Simulation summary

[r²SCAN+rVV10] MoAl2Se4 in No. 1: ΔE vs. competing phases = 61 meV atom⁻¹
[r²SCAN+rVV10] Y2SbO5 in No. 2: ΔE vs. competing phases = 72 meV atom⁻¹
[r2SCAN] WTiMgO6 in No. 143: ΔE vs. competing phases = 98 meV atom⁻¹
[r2SCAN] Ir2CoFe in No. 99: ΔE vs. competing phases = 86 meV atom⁻¹, density of states at the Fermi energy = 0.68 per eV per atom
[r2SCAN] SnMg4B2 in No. 12: ΔE vs. competing phases = 58 meV atom⁻¹, density of states at the Fermi energy = 0.27 per eV per atom
[r2SCAN] PdVGe in No. 62: ΔE vs. competing phases = 47 meV atom⁻¹, density of states at the Fermi energy = 0.17 per eV per atom
[r2SCAN] TiPd2TlO5 in No. 47: ΔE vs. competing phases = 104 meV atom⁻¹, density of states at the Fermi energy = 0.21 per eV per atom
[r2SCAN] Cr6Ga3CN2 in P63/mcm: ΔE vs. competing phases = 17 meV atom⁻¹, density of states at the Fermi energy = 0.54 per eV per atom
[r2SCAN] AuCu2Ge in No. 51: ΔE vs. competing phases = 30 meV atom⁻¹
[r²SCAN+U] trivanadium pentoxide (V3O5) in No. 36: ΔE vs. competing phases = 17 meV atom⁻¹
[r²SCAN+U] iron(IV) fluoride (FeF4) in No. 43: ΔE vs. competing phases = 37 meV atom⁻¹
[r²SCAN+rVV10] HgCuPCl in No. 14: ΔE vs. competing phases = 73 meV atom⁻¹, E_coh = 2.80 eV atom⁻¹
[r²SCAN+rVV10] Si2CO2 in No. 4: ΔE vs. competing phases = 68 meV atom⁻¹
[r2SCAN] Ti2Rb4NH2OF15 in No. 1: ΔE vs. competing phases = 20 meV atom⁻¹, E_coh = 4.36 eV atom⁻¹
[r2SCAN] Ca2LuY2Co5C5 in P42/mmc: ΔE vs. competing phases = 88 meV atom⁻¹, density of states at the Fermi energy = 0.46 per eV per atom
[r²SCAN+rVV10] Al3LaTe6 in No. 15: ΔE vs. competing phases = 3 meV atom⁻¹
[r2SCAN] GaMo3N5 in Cm: ΔE vs. competing phases = 95 meV atom⁻¹, E_coh = 5.34 eV atom⁻¹
[r²SCAN+rVV10] Zr2YTe3 in No. 187: ΔE vs. competing phases = 54 meV atom⁻¹, density of states at the Fermi energy = 0.30 per eV per atom
[r2SCAN] GaCr3 in No. 223: ΔE vs. competing phases = 66 meV atom⁻¹
[r2SCAN] PtIr2RuW in No. 12: ΔE vs. competing phases = 23 meV atom⁻¹, density of states at the Fermi energy = 0.64 per eV per atom
[r2SCAN] Ga3Cu8Ti5 in No. 221: ΔE vs. competing phases = 66 meV atom⁻¹, density of states at the Fermi energy = 0.48 per eV per atom
[r2SCAN] NbZr2SrN5 in No. 14: ΔE vs. competing phases = -36 meV atom⁻¹, E_coh = 6.40 eV atom⁻¹
[r2SCAN] Al2Ge2O7 in No. 10: ΔE vs. competing phases = 17 meV atom⁻¹
[r2SCAN] Au2Cu3Ti in No. 123: ΔE vs. competing phases = 71 meV atom⁻¹, density of states at the Fermi energy = 0.42 per eV per atom